Calculated properties

At the RPBE level, a single W adatom on one layer of pseudomorphic Nb on Ta(110) (remark: not checked against measurements; the added element's arrangement is assumed) shows a hopping diffusion barrier in the easiest direction of 0.547 eV.